[r2SCAN+rVV10] a single Co adatom on Ir(111) under 1.5% of biaxial tension: nearest-neighbor Ir distance at the lowest-energy site = 2.43 angstrom, vertical adatom height in the most favourable adsorption site, referenced to the clean surface's outermost atom = 1.79 angstrom, Bader charge at the preferred adsorption site = 0.48 e, adatom spin moment magnitude (Hirshfeld) at the preferred adsorption site = 2.27 Bohr magnetons, energy in the hcp hollow less that in the fcc hollow = -0.062 eV